Crystal & Symmetry & Case & Functional & Remark & Result \\
\hline
Na3HF2 & C2/m & - & DFT-PBEsol & - & calculated band gap 4.04 eV \\
cubic IrPd$_3$ & Pm$\bar{3}$m, #221 & - & DFT-PBEsol & - & bulk modulus 250 GPa \\
orthorhombic TaMoS$_4$ & Pmmn, #59 & 2D slab, 1 layer & r2SCAN+rVV10 & - & energy of formation -1.08 eV/atom \\
ramsdellite MnO$_2$(001) slab & - & 4.6 Å film & DFT-PBE & not the ground state & largest spin moment on one atom 3.028 μB \\